Calculated properties

YAu₅ [F4̄3m] by r2SCAN => shear modulus 28 GPa, Young's modulus 79 GPa
MgTiSeCl3 [P3m1], double counting: following, kelvin: 600 by PBEsol+DMFT at 600 K, paramagnetic => paramagnet's gap by DMFT 0.0 eV, mass enhancement by DMFT 1.8, electronic heat capacity coefficient γ by DMFT, per formula unit 22.5 mJ/(mol K²), paramagnet's largest lasting local moment along one axis by DMFT 0.7 μB, largest instantaneous local moment along one axis by DMFT 1.55 μB
BeCO₃ [P3₁21] by an optimally tuned hybrid (PBE-based) => calculated excess of the least direct gap over the band gap, by the optimally tuned hybrid 0.15 eV, tuned share of exact exchange at short range 37.5 %, spread of the Wannier function that it's tuned on 2.01 Å²
Ca₂Lu₂O₅ [R3̄m] by HSE06 => calculated least direct gap 5.71 eV
KYO₂ [R3̄m] by PBE => energy of formation -2.76 eV/atom
TlRhSn₂S₆ [Cmcm] by HSE06 => calculated least direct gap 1.97 eV
Ba₂SrTeO₆ [R3̄] by HSEsol => energy of formation -2.48 eV/atom
SrCu₂P₄ [Fddd] by r2SCAN => volume 18.1 Å³/atom